Simulation summary

| Compound | System | Functional | Remark | Result |
|---|---|---|---|---|
| bare Ru(0001) | C atom (bonded to H and 2 N, and to Ru of the surface) of intact adsorbed imidazole, coverage 0.99 per nm² | RPBE ΔSCF on r2SCAN+rVV10 geometries | its lab check passed, but had no case like this | carbon 1s electron binding energy below the Fermi level after calibration against a single experimental peak 285.82 eV |
| clean Si(100)-p(2×2) surface with asymmetric dimers | C atom (bonded to 3 H and C; one of 4 alike) of intact adsorbed SiH3(NiPr2), adsorption density 0.85 nm⁻² | HSE06 ΔSCF on r2SCAN+rVV10 geometries | its lab check passed, but had no case like this; at best metastable, as a reacted form is lower | C 1s BE (vs. E_vac of the adsorbate-free surface, one-point calibration to experiment) 289.91 eV |
| bare (110)-oriented molybdenum surface | C atom (bonded to 3 H and N; one of 2 alike) of intact adsorbed HNMe2, adsorption density 0.89 nm⁻² | r2SCAN ΔSCF on r2SCAN+rVV10 geometries | its lab check passed, but had no case like this | carbon 1s electron binding energy below the Fermi level after calibration against a single experimental peak 285.89 eV |
| α-Al2O3 (0001) (hydroxylated, bridging OH: 15.3 nm⁻²) | C atom (in C2H5Al; bonded to 2 H, C and Al) of the adsorbed product of the step O-H* + O-AlEt2* → (O)2AlEt* + C2H6 (earlier: AlEt3 monomer binds at O-H and loses Et as C2H6), adsorption density 0.73 nm⁻² | PBEsol ΔSCF on r2SCAN+rVV10 geometries | its lab check passed, but had no case like this; the product may have lower forms | C 1s BE (vs. E_vac of the adsorbate-free surface, one-point calibration to experiment) 288.23 eV |
| hydroxylated monoclinic HfO2 (-111) facet with 2.3 terminal OH and 2.3 μ-OH groups per nm² | C atom (in C9H17HfN2O3; bonded to H, 2 C and Hf; one of 5 alike) of the adsorbed product of the step O-Hf(C5H5)(NMe2)2* + O3 → O-Hf(C5H5)(NMe2)(NMeCH2-OOOH)* (earlier: HfCp(NMe2)3 binds at O-H and loses NMe2 as HNMe2), adsorption density 0.76 nm⁻² | r2SCAN ΔSCF on r2SCAN+rVV10 geometries | its lab check passed, but had no case like this; the product may have lower forms | C 1s BE (vs. E_vac of the adsorbate-free surface, one-point calibration to experiment) 289.68 eV |
| am-SiO2 with a surface OH concentration of 4.1 per nm² | C atom (in C4H12N2Sn; bonded to 3 H and N; one of 4 alike) of the adsorbed product of the step O-H* + O-Sn(NMe2)3* → (O)2Sn(NMe2)2* + HNMe2 (earlier: Sn(NMe2)4 binds at O-H and loses NMe2 as HNMe2), adsorption density 0.69 nm⁻² | HSE06 ΔSCF on r2SCAN+rVV10 geometries | its lab check passed, but had no case like this; one small patch, and a learned potential made the glass; the surface is metastable, as it has a lower form; the product may have lower forms | C 1s BE (vs. E_vac of the adsorbate-free surface, one-point calibration to experiment) 291.67 eV |
| bare (111)-oriented iridium surface | C atom (bonded to 3 C and Pt) of intact adsorbed Pt(MeCp)Me3, adsorption density 0.98 nm⁻² | RPBE ΔSCF on r2SCAN+rVV10 geometries | its lab check passed, but had no case like this | carbon 1s electron binding energy below the Fermi level after calibration against a single experimental peak 284.51 eV |
| bare NiSi(010), in the setting Pnma, whose b is the shortest axis | C atom (bonded to H, 2 C and Pt) of intact adsorbed Pt(MeCp)Me3, coverage 0.89 per nm² | PBEsol ΔSCF on r2SCAN+rVV10 geometries | its lab check passed, but had no case like this; the thin slab distorts; the surface is metastable, as it has a lower form; partly dissociated, with a bond stretched by over 18%; at best metastable, as a reacted form is lower | carbon 1s electron binding energy below the Fermi level after calibration against a single experimental peak 284.38 eV |
| clean surface of InGaZnO4 in the amorphous phase | C atom (bonded to 3 H and Al; C-Al 1.95 Å) of intact adsorbed AlMe3, adsorption density 0.86 nm⁻² | r2SCAN ΔSCF on r2SCAN+rVV10 geometries | its lab check passed, but had no case like this; one small patch, and a learned potential made the glass; at best metastable, as a reacted form is lower | C 1s BE (vs. E_vac of the adsorbate-free surface, one-point calibration to experiment) 288.94 eV |